{"compound": "SiPN₃", "space_group": "Cc", "method": "r²SCAN+rVV10", "enthalpy of formation [eV/atom]": -0.86}
{"compound": "ordered Sb₂Te₁.₅Se₁.₅", "space_group": "Cm", "method": "the study of doping limits (r²SCAN+rVV10, against HSE06's band edges)", "EC − EF at the n-type doping limit [eV]": 0.064, "p-type pinning level E_pin − E_VBM [eV]": -0.54}